Simulation summary

1. hcp Re (space group P63/mmc): HSE06 (remark: not checked against measurements; the lattice has imaginary phonons at 295 K in one or more functionals) areal ballistic conductance for transport normal to the (0001) plane 1.48 ×10¹⁵ S/m², areal ballistic conductance for transport normal to the (10-10) plane 1.04 ×10¹⁵ S/m², areal ballistic conductance for transport normal to the (11-20) plane 1.04 ×10¹⁵ S/m², areal ballistic conductance for transport normal to the (10-11) plane 1.15 ×10¹⁵ S/m², orientation-averaged ballistic conductance per unit area 1.19 ×10¹⁵ S/m²